r2SCAN gives ScAlB4 (Pbam) a plasma frequency ω_p of 4.06 eV, a Fermi velocity v_F (rms) of 6.33 ×10⁵ m/s, a ρ_0λ product of 19.9 ×10⁻¹⁶ Ω m², a minimum plasma frequency of 3.02 eV, an ω_p,max of 5.39 eV and a product of bulk resistivity and mean free path (ρ_0λ) along the optimal axis of 12.1 ×10⁻¹⁶ Ω m². r2SCAN gives Ba3LaAu4 (Pm, No. 6) a plasma frequency ω_p of 2.76 eV, a Fermi velocity v_F (rms) of 3.63 ×10⁵ m/s, a ρ_0λ product of 24.8 ×10⁻¹⁶ Ω m², a minimum plasma frequency of 2.50 eV, an ω_p,max of 2.92 eV and a product of bulk resistivity and mean free path (ρ_0λ) along the optimal axis of 21.7 ×10⁻¹⁶ Ω m². r2SCAN predicts that Ag4Zn2F9 (C2/c, No. 15) has a plasma frequency ω_p of 0.53 eV, a Fermi velocity v_F (rms) of 0.52 ×10⁵ m/s, a ρ_0λ product of 103 ×10⁻¹⁶ Ω m², a minimum plasma frequency of 0.27 eV, an ω_p,max of 0.73 eV and a product of bulk resistivity and mean free path (ρ_0λ) along the optimal axis of 57.5 ×10⁻¹⁶ Ω m². r2SCAN gives Sc4Ni3Ga16 (P4/mmm) a plasma frequency ω_p of 3.48 eV, a Fermi velocity v_F (rms) of 5.05 ×10⁵ m/s, a ρ_0λ product of 22.6 ×10⁻¹⁶ Ω m², a minimum plasma frequency of 2.47 eV, an ω_p,max of 3.89 eV and a product of bulk resistivity and mean free path (ρ_0λ) along the optimal axis of 18.5 ×10⁻¹⁶ Ω m². r2SCAN gives Rh3Se8 (R-3, No. 148) a plasma frequency ω_p of 2.37 eV, a Fermi velocity v_F (rms) of 3.95 ×10⁵ m/s, a ρ_0λ product of 36.7 ×10⁻¹⁶ Ω m², a minimum plasma frequency of 1.08 eV, an ω_p,max of 2.80 eV and a product of bulk resistivity and mean free path (ρ_0λ) along the optimal axis of 26.7 ×10⁻¹⁶ Ω m². r2SCAN gives ZrAgAl2 (P4/mmm) a plasma frequency ω_p of 4.80 eV, a Fermi velocity v_F (rms) of 6.68 ×10⁵ m/s, a ρ_0λ product of 15.4 ×10⁻¹⁶ Ω m², a minimum plasma frequency of 4.37 eV, an ω_p,max of 5.57 eV and a product of bulk resistivity and mean free path (ρ_0λ) along the optimal axis of 10.9 ×10⁻¹⁶ Ω m². r2SCAN gives Cr3C2 (trichromium dicarbide) (R-3c, No. 167) a plasma frequency ω_p of 1.81 eV, a Fermi velocity v_F (rms) of 1.48 ×10⁵ m/s, a ρ_0λ product of 24.7 ×10⁻¹⁶ Ω m², a minimum plasma frequency of 1.66 eV, an ω_p,max of 1.89 eV and a product of bulk resistivity and mean free path (ρ_0λ) along the optimal axis of 23.8 ×10⁻¹⁶ Ω m². r2SCAN predicts that SrMg5Ga2 (Immm, No. 71) has a plasma frequency ω_p of 4.49 eV, a Fermi velocity v_F (rms) of 6.91 ×10⁵ m/s, a ρ_0λ product of 17.7 ×10⁻¹⁶ Ω m², a minimum plasma frequency of 4.33 eV, an ω_p,max of 4.63 eV and a product of bulk resistivity and mean free path (ρ_0λ) along the optimal axis of 16.4 ×10⁻¹⁶ Ω m².